Task: estimate the r2SCAN result for RbY(TeO3)2 [Pnma].
Answer: calculated band gap 3.50 eV

Q: What does r2SCAN give for IrCuAl2 [Cmme, #67]?
A: The density is 9.68 g/cm³, the energy above competing phases is -42 meV/atom, the cohesive energy is 5.27 eV/atom and the states at Fermi level is 0.08 per eV per atom.

Q: What does phonons alone in r2SCAN, at 300 K give for Ba2As [R-3m, #166]?
A: The mean free path of electrons at 300 K in r2SCAN is 24.0 nm.

Task: estimate the r2SCAN result for Sr3In [Fm-3m, #225].
Answer: width of the hyperbolic range of photon energy 0.00 eV, chroma C* 7, lightness L* 77, redness a* 6, yellowness b* -3 and least plasma energy over polarisations 2.81 eV